Calculated properties

With PBEsol, we obtain for Rb2KPdCl2F4 [I4/m, no. 87] (remark: doubtful: the cell and its end members may not have kept one structure) a formation energy referenced to the I4/m phases of Rb2KPdF6 and Rb2KPdCl6 of 25.91 meV atom⁻¹.